| compound | system | functional | remark | quadrupole coupling C_Q of ¹⁷O [MHz] |
|---|---|---|---|---|
| low-density a-InGaZnO₄ (ρ = 5.53 g/cm³) | O atom (bonded to 2 Ga; to 2 Ga and 1 Zn without the defect; 3.78 Å from the defect) at interstitial H (charge -1; as a hydroxyl; nearest metals Ga at 2.4 Å, In at 2.8 Å, In at 2.8 Å, Ga at 2.9 Å and Zn at 2.9 Å) | LAK on r2SCAN geometries | such values missed their lab check; a learned potential made the glass; it may ionize in a larger cell; metals trap two of the electrons, and in HSE06 such forms are almost never as stable as charge +1; includes a lasting rearrangement of the glass | 5.34 |